Simulation summary

LiCuP$_2$ in #12 by LDA (remark: doubtful: it includes the strain energy of another functional's geometry) -> ΔH$_f$ -0.14 eV per atom
NbZrSnSe6 in R3 by r²SCAN (remark: doubtful: it includes the strain energy of another functional's geometry) -> ΔH$_f$ -0.93 eV per atom
C$_3$Si$_5$Ge$_8$ in #160 by GGA-PBEsol -> ΔH$_f$ 0.44 eV per atom
TiRu$_2$RhAl$_2$ in #65 by PET-OMat-S (machine-learned potential) -> ΔH$_f$ -0.84 eV per atom
YPdCd4 in F-43m by r²SCAN -> ΔH$_f$ -0.21 eV per atom
ordered In$_{0.2}$Al$_{0.8}$As$_{0.6}$P$_{0.4}$ in #44 by HSE (remark: doubtful: it includes the strain energy of another functional's geometry) -> ΔH$_f$ -0.60 eV per atom
yttrium dialuminide in #191 by r2SCAN-L -> ΔH$_f$ -0.55 eV per atom; vs experiment: YAl2 (Fd-3m): formation enthalpy -151 kJ/mol (298 K)
PdCu2In in P4/mmm by GGA-PBEsol -> ΔH$_f$ -0.20 eV per atom
VMo$_5$Ge$_2$ in #115 by r2SCAN+SOC -> ΔH$_f$ -0.23 eV per atom
Ca$_2$HfS$_4$ in #139 by GGA-PBEsol -> ΔH$_f$ -1.71 eV per atom
NbNiAs in #189 by MS2 (remark: doubtful: it includes the strain energy of another functional's geometry) -> ΔH$_f$ -0.56 eV per atom
ordered NaInSe$_{0.5}$Te$_{1.5}$ in #5 by r²SCAN -> ΔH$_f$ -0.81 eV per atom